Computed values

Hf4Ru7As6 (Im-3m); Meep, on r2SCAN; wire-grid PER at 365 nm: 45.0 dB; TM transmittance of the wire-grid polarizer at 365 nm: 61 %
SrInGaAs2 (P6_3mc); Meep, on r2SCAN with the gap of HSE06; wire-grid PER at 365 nm: 60.9 dB; TM transmittance of the wire-grid polarizer at 365 nm: 57 %
Ca3Mg2Al4Si4P2 (C2/m); Meep, on r2SCAN with the gap of HSE06 (remark: a lower bound); wire-grid PER at 365 nm: 67.6 dB
LaIr3B2 (P6/mmm), gap: HSE06, wavelength: 365, period: 100, width: 30, height: 150; Meep, on r2SCAN; wire-grid PER at 365 nm: 36.9 dB; TM transmittance of the wire-grid polarizer at 365 nm: 64 %
MoB-type WB, gap: HSE06, wavelength: 365, period: 100, width: 30, height: 150; Meep, on PBEsol; wire-grid PER at 365 nm: 28.5 dB; TM transmittance of the wire-grid polarizer at 365 nm: 66 %
Ta8WRe3Au12 (P4mm); Meep, on r2SCAN; wire-grid PER at 365 nm: 41.7 dB; TM transmittance of the wire-grid polarizer at 365 nm: 63 %
NiPdO3 (R3c); Meep, on r2SCAN+U with the gap of HSE06; wire-grid PER at 365 nm: 31.9 dB; TM transmittance of the wire-grid polarizer at 365 nm: 65 %
Ca4LaBi3O (P4/mmm); Meep, on r2SCAN with the gap of HSE06; wire-grid PER at 365 nm: 25.9 dB; TM transmittance of the wire-grid polarizer at 365 nm: 66 %
ScRhSe (F-43m); Meep, on r2SCAN; wire-grid PER at 365 nm: 27.5 dB; TM transmittance of the wire-grid polarizer at 365 nm: 66 %
CuGe3Si (R-3m); Meep, on r2SCAN; wire-grid PER at 365 nm: 47.2 dB; TM transmittance of the wire-grid polarizer at 365 nm: 59 %
RuIr4Te6Se4 (C2/m); Meep, on r2SCAN+rVV10 with the gap of HSE06; wire-grid PER at 365 nm: 57.4 dB; TM transmittance of the wire-grid polarizer at 365 nm: 59 %
SrGe3Si4 (R-3m); Meep, on r2SCAN; wire-grid PER at 365 nm: 51.8 dB; TM transmittance of the wire-grid polarizer at 365 nm: 55 %